Crystal; Method; Remark; Result
one N2 molecule on free-standing monolayer h-BN with a four-atom hole (one N and its three neighbours) whose 6 rim atoms are replaced by O; HSE06-D3(BJ) on r2SCAN+rVV10 geometries; "r2SCAN+rVV10 missed its lab check on the few such cases measured; partly strain, at r2SCAN+rVV10's lattice constant"; "saddle-point energy for passage through the sheet, referenced to the gas phase 0.85 eV; energy barrier E_b for crossing the membrane from the physisorption well 0.99 eV"
one HF molecule on free-standing graphene with a divacancy; rev-vdW-DF2 on r2SCAN+rVV10 geometries; "r2SCAN+rVV10 missed its lab check on the few such cases measured; bonds of the sheet break open; one such state, which may not be the lowest"; energy relative to the free gas (dissociated and chemisorbed) -1.04 eV